Crystal, Space group, System, Functional, Mean density of states in a window of roughly ±0.4 eV centred on EF [states/eV per atom]
Sc-Pt-In compound ScPtIn2, C2/m, "neutral interstitial oxygen atom, 32-atom cell", r2SCAN, 0.426